Calculated properties

We ran PBEsol on HSE06 geometries on the Si-Nb pair (Si_Hf–Nb_Hf) in baddeleyite-type HfO2 (charge 0, spin 1/2, about C1 symmetry, nucleus: O with 2 Hf at 2.04 to 2.10 Å and 1 Nb at 2.07 Å, 2.07 Å from the atom with the most spin) and found that its isotropic hyperfine parameter a for ¹⁷O is 4.07 MHz, its ¹⁷O anisotropic hfi parameter (A∥ − a)/2 is -2.92 MHz, its CQ(¹⁷O) is -1.35 MHz and its Voronoi atomic spin population ρ is 0.033 electrons.
When Al-site Ru (Ru_Al) in corundum (Al2O3) (charge +1, spin 1, about C1 symmetry, nucleus: O with 3 Al at 1.87 to 2.01 Å and 1 Ru at 1.93 Å, 1.93 Å from the atom with the most spin) is calculated with r2SCAN on HSE06 geometries (remark: in a test radical the isotropic part was over 25% off the all-electron value), the isotropic hyperfine parameter a for ¹⁷O is -7.37 MHz and the ¹⁷O anisotropic hfi parameter (A∥ − a)/2 is -5.46 MHz.
When O-site Se (Se_O) in monoclinic ZrO2 in P2_1/c (charge +1, spin 1/2, on the O site with 3 Zr at a mean 2.09 Å, about C1 symmetry, nucleus: O with 4 Zr at 2.14 to 2.36 Å, 2.96 Å from the atom with the most spin) is calculated with DD-PBE0 on HSE06 geometries (remark: this charge is never the stable one), the isotropic hyperfine parameter a for ¹⁷O is -9.15 MHz, the ¹⁷O anisotropic hfi parameter (A∥ − a)/2 is -2.73 MHz, the CQ(¹⁷O) is -0.89 MHz and the Voronoi atomic spin population ρ is 0.018 electrons.